α-cristobalite SiO2(101) with 4.9 single Si-OH groups per nm², reaction Sn-O-H* + HfCl4 → Sn-O-HfCl3* + HCl (next cycle's ligand exchange; following O-H* + SnCl4 → O-SnCl3* + HCl and then O-SnCl3* + H2O → O-SnCl2(OH)* + HCl and then O-SnCl2(OH)* + H2O → O-SnCl(OH)2* + HCl and then O-SnCl(OH)2* + H2O → O-Sn(OH)3* + HCl; the grafted Sn is bonded to one O and one OH of the surface), 1.63 nm² surface cell; RPBE//r2SCAN+rVV10 (remark: r2SCAN+rVV10 missed its lab check on barriers; a lower path may exist); activation barrier from the adsorbed state 1.05 eV; ΔETS with reactants at infinite separation as reference 0.57 eV; backward barrier from the adsorbed products 0.04 eV; effective energy barrier including the desorption step (largest climb from any state to any later state) 1.05 eV